1. rock salt PbTe (space group Fm-3m, cubic), point defect Pb_Te: r²SCAN+rVV10 with HSE06 band edges transition level above valence band (+1/-1) 0.47 eV, transition level below conduction band (+1/-1) 0.67 eV, transition level above valence band (-1/-2) 0.48 eV, transition level below conduction band (-1/-2) 0.67 eV
2. As1 In1 Te1 Zn1 (space group R3m, rhombohedral), point defect H_i: r²SCAN+rVV10 with HSE06 band edges (remark: further charges may be stable) transition level above valence band (+1/-1) 0.93 eV, transition level below conduction band (+1/-1) 0.08 eV
3. Sr2P6O17 (space group P21), O vacancy, site 2a at 0.46 0.52 0.56: HSE06 (remark: further charges may be stable) transition level above valence band (+2/0) 2.67 eV, transition level below conduction band (+2/0) 4.82 eV
4. Al5C3N (space group P63/mmc), Al vacancy, site 4f at 1/3 2/3 0.05: r²SCAN with HSE06 band edges transition level above valence band (-2/-3) 1.36 eV, transition level below conduction band (-2/-3) 0.95 eV